Calculated properties

[harmonic transition-state theory on r2SCAN+rVV10//rev-vdW-DF2] decomposition SiHCl* → SiCl* + H* over Si-terminated PtSi(011), indexed with b < a < c (remark: the same calculation in rev-vdW-DF2 missed its lab check on barriers): base-10 logarithm of the forward reaction rate constant in s⁻¹ at 200 °C = 9.5, base-10 logarithm of the forward reaction rate constant in s⁻¹ at 300 °C = 10.2, base-10 logarithm of the forward reaction rate constant in s⁻¹ at 400 °C = 10.7, log10(k_rev/s⁻¹) at 300 °C, per site at unit coverages = 5.0